| Formula | Space group | System | Functional | Remark | Result |
|---|---|---|---|---|---|
| Sn3GeO8 | Immm, #71 | - | r²SCAN | - | average bond length from Sn to its 6 closest atoms 2.054 Å |
| LiLa2AuO2Se2 | P-4m2, #115 | - | LDA | doubtful | direction-averaged optical dielectric constant 7.988; n∞ (orientational average) 2.826 |
| LiO8 | Cm, #8 | P = 6 GPa | r2SCAN+D3(BJ) | - | DOS near EF (about ±0.2 eV) 0.239 states/eV per atom |
| ScAgCuSi | F-43m, #216 | - | LDA | - | bulk elastic modulus 129 GPa |
| ScNbO4 | C2/m | - | PBEsol | doubtful | direction-averaged hole mass mh (harmonic mean) 5.777 m₀ |
| SrZn2Al2 | P4/mmm, #123 | - | PBEsol | without LO-TO splitting | top zone-centre optical mode 285 cm^-1 |
| Al2SbBi | I-42d, #122 | - | revPBE0 | - | computed min. direct gap 1.802 eV |
| tetragonal barium dioxide | - | uniaxial strain ε = -1% along [100] | r²SCAN | - | computed band gap 2.74 eV |